r²SCAN gives α-aluminum hydride (remark: without LO-TO splitting) a top zone-centre optical mode of 2069 cm-1.
HSE06 + spin-orbit coupling gives electrons as charge carriers in tetragonal Cd4Te2SeS in I-42m, No. 121 a Seebeck coefficient α for a doping density of 1e+18/cm³ at 900 K of -372 μV/K, a Seebeck coefficient α for a doping density of 1e+19/cm³ at 900 K of -188 μV/K and a Seebeck coefficient α for a doping density of 1e+20/cm³ at 900 K of -66 μV/K.